Sc4CSb2 (space group I4/mmm), (001) surface
functional: DFT-r2SCAN
workfunction: 2.99 eV

triclinic CaFeV(P2O7)2 (space group P1)
functional: r2SCAN+U
remark: the magnetic order is undecided
total magnetic moment per atom: 0.14 Bohr magnetons per atom